Computed values

[LAK on r2SCAN geometries] amorphous indium gallium zinc oxide with an atomic ratio of In:Ga:Zn = 1:2:1, O atom (bonded to 1 In and 2 Ga; to 2 In and 2 Ga without the defect; 3.12 Å from the defect) at an O vacancy (charge +2; the missing O was bonded to 1 In, 1 Ga and 1 Zn; nearest metals Zn at 2.4 Å, Ga at 2.8 Å, In at 2.9 Å, Ga at 3.1 Å and Ga at 3.2 Å) (remark: such values missed their lab check; a learned potential made the glass; the sign means little, as η is near 1): electric quadrupole coupling constant C_Q of the O-17 nucleus = 2.62 MHz
[HSE06 on r2SCAN geometries] amorphous Ga-Zn-O with Ga:Zn = 5:1, O atom (bonded to 2 Ga and 1 Zn; 2.38 Å from the defect) at an O vacancy holding two H (charge +2; as one H on metal and a hydroxyl; the missing O was bonded to 3 Ga; nearest metals Ga at 1.8 Å, Ga at 2.0 Å, Ga at 2.2 Å, Ga at 3.1 Å and Zn at 3.6 Å) (remark: such values missed their lab check; a learned potential made the glass): electric quadrupole coupling constant C_Q of the O-17 nucleus = 5.51 MHz
[LAK on r2SCAN geometries] amorphous In-Ga-O with In:Ga = 1:1, O atom (bonded to 3 In; 3.44 Å from the defect) at an O vacancy (charge 0; the missing O was bonded to 1 In and 2 Ga; nearest metals In at 1.3 Å, Ga at 1.6 Å, In at 3.5 Å, Ga at 3.5 Å and Ga at 3.5 Å) (remark: such values missed their lab check; a learned potential made the glass; includes a lasting rearrangement of the glass): electric quadrupole coupling constant C_Q of the O-17 nucleus = 4.72 MHz
[HSE06 on r2SCAN geometries] amorphous In-Zn-O with In:Zn = 2:1, O atom (bonded to 3 In; 3.04 Å from the defect) at an O vacancy (charge +2; the missing O was bonded to 3 In and 1 Zn; nearest metals In at 2.3 Å, Zn at 2.4 Å, In at 2.7 Å, In at 2.8 Å and In at 3.0 Å) (remark: such values missed their lab check; a learned potential made the glass; includes a lasting rearrangement of the glass): electric quadrupole coupling constant C_Q of the O-17 nucleus = 6.20 MHz
[LAK on r2SCAN geometries] amorphous Ga-Zn-O with Ga:Zn = 1:5, O atom (bonded to 1 Ga and 3 Zn at 1.94 to 2.14 Å), quenched, defect-free, sample ID 6 (remark: such values missed their lab check; a learned potential made the glass): electric quadrupole coupling constant C_Q of the O-17 nucleus = 2.09 MHz
[r2SCAN with semicore states] amorphous In-Ga-O with In:Ga = 1:2, O atom (bonded to 2 In and 1 Ga at 1.83 to 2.20 Å), quenched, defect-free, sample ID 3 (remark: such values missed their lab check; a learned potential made the glass): electric quadrupole coupling constant C_Q of the O-17 nucleus = 5.22 MHz
[HSE06 on r2SCAN geometries] amorphous In-Ga-O with In:Ga = 1:5, O atom (bonded to 1 In and 2 Ga; 2.27 Å from the defect) at an O vacancy holding two H (charge +2; as one H on metal and a hydroxyl; the missing O was bonded to 3 Ga; nearest metals Ga at 1.9 Å, Ga at 2.2 Å, Ga at 2.3 Å, In at 3.5 Å and Ga at 3.7 Å) (remark: such values missed their lab check; a learned potential made the glass): electric quadrupole coupling constant C_Q of the O-17 nucleus = 5.88 MHz
[r²SCAN] amorphous indium gallium zinc oxide with an atomic ratio of In:Ga:Zn = 1:4:1, O atom (bonded to 1 In and 2 Ga; 2.89 Å from the defect) at interstitial H (charge -1; as H on metal; nearest metals In at 1.9 Å, In at 2.1 Å, Ga at 2.8 Å, In at 3.0 Å and Ga at 3.0 Å) (remark: such values missed their lab check; a learned potential made the glass; usually not the lowest form at this charge): electric quadrupole coupling constant C_Q of the O-17 nucleus = 5.08 MHz, electric-field-gradient (EFG) asymmetry η = 0.43
[LAK on r2SCAN geometries] amorphous Ga-Zn-O with Ga:Zn = 1:1, O atom (bonded to 2 Ga and 1 Zn at 1.87 to 1.95 Å), quenched, defect-free, sample ID 8 (remark: such values missed their lab check; a learned potential made the glass): electric quadrupole coupling constant C_Q of the O-17 nucleus = 5.30 MHz
[r²SCAN] a-InGaZnO4 (cooling rate 3 K/ps), O atom (bonded to 3 In and 1 Ga; 3.10 Å from the defect) at interstitial H (charge +1; as a hydroxyl; nearest metals In at 2.6 Å, In at 2.6 Å, In at 2.6 Å, Zn at 2.7 Å and Zn at 3.0 Å) (remark: such values missed their lab check; a learned potential made the glass): electric quadrupole coupling constant C_Q of the O-17 nucleus = 2.80 MHz, electric-field-gradient (EFG) asymmetry η = 0.37
[LAK on r2SCAN geometries] amorphous indium gallium zinc oxide with an atomic ratio of In:Ga:Zn = 2:3:1, O atom (bonded to 3 In and 1 Zn; 3.96 Å from the defect) at an O vacancy (charge +2; the missing O was bonded to 3 In and 1 Ga; nearest metals In at 2.4 Å, In at 2.4 Å, In at 2.5 Å, Ga at 2.6 Å and Ga at 2.6 Å) (remark: such values missed their lab check; a learned potential made the glass; includes a lasting rearrangement of the glass): electric quadrupole coupling constant C_Q of the O-17 nucleus = -1.37 MHz
[LAK on r2SCAN geometries] amorphous In-Zn-O with In:Zn = 1:2, O atom (bonded to 3 In and 1 Zn; 3.41 Å from the defect) at an O vacancy (charge +2; the missing O was bonded to 2 In and 2 Zn; nearest metals Zn at 2.2 Å, Zn at 2.7 Å, In at 2.8 Å, In at 3.0 Å and Zn at 3.1 Å) (remark: such values missed their lab check; a learned potential made the glass): electric quadrupole coupling constant C_Q of the O-17 nucleus = 2.09 MHz
[HSE06 on r2SCAN geometries] amorphous indium gallium zinc oxide with an atomic ratio of In:Ga:Zn = 2:1:3, O atom (bonded to 2 Ga and 1 Zn; 2.91 Å from the defect) at an O vacancy holding one H (charge -1; as H on metal; the missing O was bonded to 2 In and 2 Zn; nearest metals Zn at 1.7 Å, In at 1.8 Å, Zn at 2.0 Å, In at 2.4 Å and In at 3.5 Å) (remark: such values missed their lab check; a learned potential made the glass; it may ionize in a larger cell; metals trap two of the electrons, and in HSE06 such forms are almost never as stable as charge +1): electric quadrupole coupling constant C_Q of the O-17 nucleus = 4.84 MHz
[HSE06 on r2SCAN geometries] amorphous indium gallium zinc oxide with an atomic ratio of In:Ga:Zn = 3:1:1, O atom (bonded to 1 In and 2 Zn; 3.94 Å from the defect) at interstitial H (charge -1; as H on metal; nearest metals Zn at 1.6 Å, In at 2.3 Å, In at 2.6 Å, Zn at 3.7 Å and Ga at 3.7 Å) (remark: such values missed their lab check; a learned potential made the glass; usually not the lowest form at this charge; includes a lasting rearrangement of the glass): electric quadrupole coupling constant C_Q of the O-17 nucleus = 4.58 MHz
[HSE06 on r2SCAN geometries] amorphous In-Ga-O with In:Ga = 2:1, O atom (bonded to 1 In and 2 Ga; 3.35 Å from the defect) at an O vacancy (charge 0; the missing O was bonded to 2 In and 1 Ga; nearest metals Ga at 1.7 Å, In at 1.9 Å, In at 2.4 Å, In at 3.0 Å and Ga at 3.1 Å) (remark: such values missed their lab check; a learned potential made the glass): electric quadrupole coupling constant C_Q of the O-17 nucleus = 5.25 MHz
[r²SCAN] amorphous indium gallium zinc oxide with an atomic ratio of In:Ga:Zn = 4:2:3, O atom (bonded to 1 In and 3 Zn; 2.96 Å from the defect) at an O vacancy holding two H (charge 0; as two H on metals; the missing O was bonded to 1 In, 1 Ga and 2 Zn; nearest metals Ga at 1.6 Å, Zn at 1.9 Å, In at 2.5 Å, Zn at 2.7 Å and Zn at 3.4 Å) (remark: such values missed their lab check; a learned potential made the glass): electric quadrupole coupling constant C_Q of the O-17 nucleus = 1.78 MHz, electric-field-gradient (EFG) asymmetry η = 0.89
[r²SCAN] amorphous In-Zn-O with In:Zn = 1:3, O atom (bonded to 1 In and 3 Zn; 3.24 Å from the defect) at an O vacancy (charge 0; the missing O was bonded to 4 Zn; nearest metals Zn at 1.6 Å, Zn at 1.8 Å, Zn at 1.9 Å, Zn at 2.1 Å and Zn at 3.5 Å) (remark: such values missed their lab check; a learned potential made the glass): electric quadrupole coupling constant C_Q of the O-17 nucleus = 2.63 MHz, electric-field-gradient (EFG) asymmetry η = 0.36
[r²SCAN] amorphous indium gallium zinc oxide with an atomic ratio of In:Ga:Zn = 1:1:4, O atom (bonded to 4 Zn; 2.57 Å from the defect) at an O vacancy holding one H (charge -1; as H on metal; the missing O was bonded to 1 Ga and 2 Zn; nearest metals Zn at 1.4 Å, Ga at 1.8 Å, Zn at 2.0 Å, Zn at 3.4 Å and In at 3.6 Å) (remark: such values missed their lab check; a learned potential made the glass; it may ionize in a larger cell; metals trap two of the electrons, and in HSE06 such forms are almost never as stable as charge +1): electric quadrupole coupling constant C_Q of the O-17 nucleus = -1.26 MHz, electric-field-gradient (EFG) asymmetry η = 0.56
[LAK on r2SCAN geometries] amorphous In-Zn-O with In:Zn = 5:1, O atom (bonded to 4 In at 2.08 to 2.30 Å), quenched, defect-free, sample ID 4 (remark: such values missed their lab check; a learned potential made the glass): electric quadrupole coupling constant C_Q of the O-17 nucleus = -2.40 MHz
[LAK on r2SCAN geometries] amorphous Ga2O3, O atom (bonded to 3 Ga; 2.96 Å from the defect) at interstitial H (charge -1; as a hydroxyl; nearest metals Ga at 2.5 Å, Ga at 2.6 Å, Ga at 2.9 Å, Ga at 3.2 Å and Ga at 3.2 Å) (remark: such values missed their lab check; a learned potential made the glass; it may ionize in a larger cell; metals trap two of the electrons): electric quadrupole coupling constant C_Q of the O-17 nucleus = 5.22 MHz
[LAK on r2SCAN geometries] amorphous In-Ga-Zn oxide (In:Ga:Zn = 3:2:1), O atom (bonded to 4 In at 2.09 to 2.30 Å), defect-free, quenched sample 8 (remark: such values missed their lab check; a learned potential made the glass): electric quadrupole coupling constant C_Q of the O-17 nucleus = 2.69 MHz
[LAK on r2SCAN geometries] amorphous Ga-Zn-O with Ga:Zn = 1:2, O atom (bonded to 4 Zn at 1.93 to 2.07 Å), quenched, defect-free, sample ID 4 (remark: such values missed their lab check; a learned potential made the glass): electric quadrupole coupling constant C_Q of the O-17 nucleus = -1.58 MHz
[r2SCAN with semicore states] amorphous In-Zn-O with In:Zn = 1:1, O atom (bonded to 3 In and 1 Zn at 2.06 to 2.16 Å), quenched, defect-free, sample ID 5 (remark: such values missed their lab check; a learned potential made the glass): electric quadrupole coupling constant C_Q of the O-17 nucleus = -3.41 MHz
[LAK on r2SCAN geometries] amorphous indium gallium zinc oxide with an atomic ratio of In:Ga:Zn = 2:1:2, O atom (bonded to 2 In, 1 Ga and 1 Zn; 3.53 Å from the defect) at interstitial H (charge -1; as a hydroxyl; nearest metals Zn at 2.6 Å, Zn at 2.7 Å, In at 2.7 Å, Ga at 3.0 Å and Zn at 3.2 Å) (remark: such values missed their lab check; a learned potential made the glass; it may ionize in a larger cell; metals trap two of the electrons, and in HSE06 such forms are almost never as stable as charge +1; includes a lasting rearrangement of the glass): electric quadrupole coupling constant C_Q of the O-17 nucleus = -2.75 MHz
[HSE06 on r2SCAN geometries] amorphous In-Ga-Zn oxide (In:Ga:Zn = 5:1:6), O atom (bonded to 4 Zn; 2.90 Å from the defect) at an O vacancy with one H 2.1 Å away (charge -1; as H on metal; the missing O was bonded to 2 In and 2 Zn; the metals nearest to the vacant site are In at 1.4 Å, Zn at 2.2 Å, Zn at 2.6 Å, Zn at 2.7 Å and In at 2.7 Å) (remark: such values missed their lab check; a learned potential made the glass; the structure isn't a minimum in HSE06; it may ionize in a larger cell; metals trap two of the electrons, and in HSE06 such forms are almost never as stable as charge +1): electric quadrupole coupling constant C_Q of the O-17 nucleus = 3.55 MHz
[LAK on r2SCAN geometries] amorphous In-Ga-Zn oxide (In:Ga:Zn = 1:1:2), O atom (bonded to 2 In and 2 Zn; 3.36 Å from the defect) at interstitial H (charge +1; as a hydroxyl; nearest metals Zn at 2.5 Å, Zn at 2.5 Å, In at 2.7 Å, In at 2.7 Å and In at 2.7 Å) (remark: such values missed their lab check; a learned potential made the glass; includes a lasting rearrangement of the glass): electric quadrupole coupling constant C_Q of the O-17 nucleus = -2.86 MHz
[r²SCAN] amorphous In-Ga oxide (In:Ga = 3:1), O atom (bonded to 2 In and 1 Ga; 2.21 Å from the defect) at an O vacancy holding two H (charge +2; as one H on metal and a hydroxyl; the missing O was bonded to 2 In and 2 Ga; nearest metals Ga at 1.8 Å, In at 2.4 Å, Ga at 2.4 Å, In at 2.4 Å and Ga at 3.4 Å) (remark: such values missed their lab check; a learned potential made the glass): electric quadrupole coupling constant C_Q of the O-17 nucleus = 6.59 MHz, electric-field-gradient (EFG) asymmetry η = 0.31
[LAK on r2SCAN geometries] amorphous Ga-Zn-O with Ga:Zn = 2:1, O atom (bonded to 1 Ga and 2 Zn; 3.39 Å from the defect) at an O vacancy (charge +2; the missing O was bonded to 2 Ga and 1 Zn; nearest metals Ga at 1.9 Å, Ga at 2.0 Å, Zn at 2.0 Å, Zn at 3.2 Å and Ga at 3.3 Å) (remark: such values missed their lab check; a learned potential made the glass; includes a lasting rearrangement of the glass): electric quadrupole coupling constant C_Q of the O-17 nucleus = 4.81 MHz
[r²SCAN] amorphous indium gallium zinc oxide with an atomic ratio of In:Ga:Zn = 1:3:6, O atom (bonded to 1 Ga and 3 Zn; 3.16 Å from the defect) at an O vacancy (charge +2; the missing O was bonded to 2 Ga and 1 Zn; nearest metals Ga at 2.0 Å, Zn at 2.5 Å, Zn at 3.1 Å, Ga at 3.2 Å and Zn at 3.4 Å) (remark: such values missed their lab check; a learned potential made the glass; includes a lasting rearrangement of the glass): electric quadrupole coupling constant C_Q of the O-17 nucleus = 3.57 MHz, electric-field-gradient (EFG) asymmetry η = 0.25
[LAK on r2SCAN geometries] amorphous In2O3, O atom (bonded to 4 In; 2.53 Å from the defect) at an O vacancy with one H 3.3 Å away (charge -1; as H on metal; the missing O was bonded to 3 In; the metals nearest to the vacant site are In at 1.4 Å, In at 1.9 Å, In at 2.3 Å, In at 3.1 Å and In at 3.8 Å) (remark: such values missed their lab check; a learned potential made the glass; metals trap two of the electrons, and in HSE06 such forms are almost never as stable as charge +1): electric quadrupole coupling constant C_Q of the O-17 nucleus = -0.81 MHz